First-principles data

We ran LDA on a (0001)-oriented surface of hexagonal elemental manganese (space group #194) (9.9 Å film) and found that its surface energy is 3.18 J/m^2. When monoclinic Ta₄Se₅S₃ (space group #8) is calculated with SCAN+rVV10, the E_form is -0.94 eV per atom. We ran optPBE-vdW on a (112̄0)-oriented surface of hexagonal YScCS (space group #186) (8.9 Å film) and found that its calculated minimum vertical band gap is 0.457 eV. We ran BEEF-vdW on a Na atom occupying a Sr lattice site in tetragonal Sr₂PdGa₁₀ (space group #139) (1 in 4) (remark: doubtful: it includes the strain energy of another functional's geometry) and found that its energy of substitution is 1.52 eV. When Se substituting for S in 2H-WS2 (space group P63/mmc) (1 in 16) is calculated with LDA (remark: doubtful: it includes the strain energy of another functional's geometry), the energy of substitution is 0.96 eV. We ran r2SCAN+SOC on MgTiIrAl (space group F-43m) and found that its V/N is 15.0 Å³/atom. When orthorhombic Ag₉Cu (space group #47) is calculated with PBEsol, the E_form is 0.03 eV per atom. When a (001)-oriented surface of orthorhombic Ta₂WGe₆ (space group #21) (13.4 Å film) is calculated with SCAN+rVV10 (remark: doubtful: it includes the strain energy of another functional's geometry), the surface energy is 1.94 J/m^2.